When gaseous Mg(OiPr)2⁺ (doublet, cation of: diisopropoxomagnesium) is calculated with ωB97X-D3(BJ), the Hirshfeld charge on the Mg atom is 0.92 e, the least positive Hirshfeld charge on one isopropoxo ligand is -0.31 e, the most positive Hirshfeld charge on one isopropoxo ligand is 0.39 e, the Hirshfeld spin population on the Mg atom is 0.02, the lowest Hirshfeld spin population on one isopropoxo ligand is 0.00 and the highest Hirshfeld spin population on one isopropoxo ligand is 0.97.
When gaseous MgCp(OSiMe3)⁻ (doublet, anion of: (cyclopentadienyl)(trimethylsiloxo)magnesium) is calculated with ωB97X-D3(BJ), the Hirshfeld charge on the Mg atom is 0.16 e, the Hirshfeld charge on the cyclopentadienyl ligand is -0.55 e, the Hirshfeld charge on the trimethylsiloxo ligand is -0.61 e, the Hirshfeld spin population on the Mg atom is 0.77, the Hirshfeld spin population on the cyclopentadienyl ligand is 0.16 and the Hirshfeld spin population on the trimethylsiloxo ligand is 0.07.